G0W0@ωB97X-D3(BJ)//ωB97X-D3(BJ) gives gaseous TeH(NiPr2) (name: (diisopropylamido)hydridotellurium) (remark: not checked against measurements) a binding energy of occupied level 14 (counted from the highest, with levels of like energy grouped) of 15.8 eV, a binding energy of occupied level 15 (counted from the highest, with levels of like energy grouped) of 16.3 eV, a binding energy of occupied level 16 (counted from the highest, with levels of like energy grouped) of 17.7 eV, a binding energy of occupied level 17 (counted from the highest, with levels of like energy grouped) of 19.3 eV, a binding energy of occupied level 18 (counted from the highest, with levels of like energy grouped) of 20.3 eV and a binding energy of occupied level 19 (counted from the highest, with levels of like energy grouped) of 22.3 eV.
G0W0@ωB97X-D3(BJ)//ωB97X-D3(BJ) gives gaseous Se(OH)(OiPr) (name: hydroxo(isopropoxo)selenium) (remark: not checked against measurements) a binding energy of occupied level 14 (counted from the highest, with levels of like energy grouped) of 21.9 eV, a binding energy of occupied level 15 (counted from the highest, with levels of like energy grouped) of 22.7 eV, a binding energy of occupied level 16 (counted from the highest, with levels of like energy grouped) of 25.0 eV, a binding energy of occupied level 17 (counted from the highest, with levels of like energy grouped) of 31.0 eV and a binding energy of occupied level 18 (counted from the highest, with levels of like energy grouped) of 31.8 eV.
G0W0@ωB97X-D3(BJ)//ωB97X-D3(BJ) gives gaseous MgCp(iPr) (name: (cyclopentadienyl)(isopropyl)magnesium) (remark: not checked against measurements) a binding energy of occupied level 14 (counted from the highest, with levels of like energy grouped) of 21.7 eV, a binding energy of occupied level 15 (counted from the highest, with levels of like energy grouped) of 22.5 eV, a binding energy of occupied level 16 (counted from the highest, with levels of like energy grouped) of 23.8 eV and a binding energy of occupied level 17 (counted from the highest, with levels of like energy grouped) of 27.0 eV.